DFT results

When the initial uptake of bis(cyclopentadienyl)ruthenium after the inhibitor butanethiol (100 Pa; a layer with a one-molecule gap in each cell wherever it stays) on clean TiN(100) slab versus an a-Si3N4 slab with mixed termination (4.3 NH2 + 4.3 NH per nm²) (10 Pa precursor partial pressure) is calculated with transition-state theory on rev-vdW-DF2//r2SCAN+rVV10 (no better than guessing on published processes) (remark: this method missed its lab check on sticking probabilities; first steps on ideal surfaces, not a film's selectivity; one patch of a glass that a learned potential made; the limits are for a further step that takes 1 s or no time; the slab has a lower form; this approach missed its lab check on selectivity; uptake on TiN(100) may be too low), the lower limit of log10(uptake rate on TiN(100) / uptake rate on Si3N4) at 150 °C is -23.0, the lower limit of log10(uptake rate on TiN(100) / uptake rate on Si3N4) at 250 °C is -18.7, the lower limit of log10(uptake rate on TiN(100) / uptake rate on Si3N4) at 350 °C is -15.5, the upper bound of the log10 uptake-rate ratio of TiN(100) to Si3N4 at 150 °C is -19.3, the upper bound of the log10 uptake-rate ratio of TiN(100) to Si3N4 at 250 °C is -15.5 and the upper bound of the log10 uptake-rate ratio of TiN(100) to Si3N4 at 350 °C is -12.8.